crystal	symmetry	case	theory	remark	result
monoclinic NaLiMnI2Br2	C2	-	r2SCAN meta-GGA	-	incompressibility 9 GPa
trigonal Ti4Sn2CP	P-3m1	-	r2SCAN meta-GGA	-	a-axis lattice constant 3.280 angstrom; lattice parameter c 14.06 angstrom
rhombohedral YSc2GaN4	R3m	-	HSE06 hybrid DFT	-	a-axis lattice constant 3.216 angstrom; lattice parameter c 62.02 angstrom
(10-10)-oriented hexagonal Sc2InN surface	P63/mmc	14.0 Å thin film	BEEF-vdW	doubtful: it includes the strain energy of another functional's geometry	γ_surf 1.58 J/m2
(110)-oriented tetragonal WCu4Al3 surface	P4/mmm	5.8 Å thin film	HSEsol	doubtful: it includes the strain energy of another functional's geometry	γ_surf 1.59 J/m2
tetragonal La2Pd2In	P4/mbm	neutral point defect V_La, supercell of 30 atoms	LAK	-	N(E) within ~0.4 eV of E_F 0.606 states/eV per atom
trigonal TaMoFe4	P-3m1	-	PET-OMat-S (machine-learned potential)	-	Hill shear modulus 84.67 GPa; aggregate Young's modulus Y (VRH) 215.1 GPa; single-crystal elastic constant C11 272.4 GPa; single-crystal elastic constant C12 88.25 GPa; single-crystal elastic constant C13 100.8 GPa; single-crystal elastic constant C33 278.8 GPa
(010)-oriented orthorhombic HfNiSi3 surface	Cmmm	10.1 Å thin film	HISS	doubtful: it includes the strain energy of another functional's geometry	γ_surf 2.25 J/m2